r²SCAN+D3(BJ) run on zirconium ditelluride [R-3m] finished: unit-cell parameter a = 3.986 angstrom, cell parameter along the c axis = 20.91 angstrom, calculated density = 6.000 g/cm³, mean nearest-neighbor separation = 2.904 angstrom; vs measured: ZrTe2 (P-3m1): density 6.38 g/cm³
HSE run on chalcopyrite zinc germanium phosphide, +3% uniaxial strain along [110] finished: unit-cell parameter a = 5.553 angstrom, cell parameter along the c axis = 10.59 angstrom, calculated density = 4.068 g/cm³, mean nearest-neighbor separation = 2.343 angstrom, shortest Zn–neighbor distance in the first coordination shell = 2.383 angstrom, longest Zn bond length in the first coordination shell = 2.413 angstrom; vs measured: unstrained ZnGeP2 (chalcopyrite, I-42d): a = 5.465, c = 10.771 Å (298 K), density 4.17 g/cm³